Simulation summary

A nanosheet of orthorhombic lead monoxide (PbO) in Pmn21 (layer count 4) was studied in HSE06@PBE, where its ionization potential (IP) equals 5.45 eV.